At the RPA@r2SCAN level, orthorhombic GeSiO<sub>4</sub> (Cmmm) shows an E<sub>form</sub> of -2.39 eV per atom. At the PET-MAD-S 1.6 (machine-learned potential) level, hexagonal AlB<sub>2</sub> (P6/mmm) (+3.6% shear strain between [11-20] and [1-100]) shows an E(ε) − E(0) of 7.348 meV/atom and a stress in shear of 7.862 GPa. According to r²SCAN, rhombohedral Mn<sub>3</sub>Cu<sub>3</sub>Se<sub>8</sub> (R-3m) (spins 120° order) (remark: doubtful) has an energy difference ΔE with respect to the FM-initialised solution of 63.28 meV per Mn atom. At the r2SCAN+rVV10 level, C4Cl3CoO4Ge (R3) shows an effective mass of electrons of 2.43 m₀. At the SevenNet-0+D3(BJ) (machine-learned potential) level, hexagonal TiO<sub>2</sub> (P6<sub>2</sub>22) (started as P3221) shows an E<sub>form</sub> of -2.96 eV per atom. Experimentally, TiO2 (phase not stated) has a formation enthalpy of -912 kJ/mol (298 K). At the PET-MAD-S 1.6 (machine-learned potential) level, hexagonal Zr<sub>5</sub>Sn<sub>4</sub> (P6<sub>3</sub>/mcm) shows a volume of 22.3 Å^3/atom. At the GGA-PBEsol level, tetragonal Li<sub>2</sub>LaYS<sub>4</sub> (I-4m2) shows an effective mass of electrons of 0.42 m₀. According to GGA-PBEsol, orthorhombic Sn<sub>3</sub>C<sub>4</sub>Si<sub>3</sub> (Imm2) has an electronic DOS in a window of about ±0.2 eV centered on the Fermi energy of 0.218 states/eV per atom.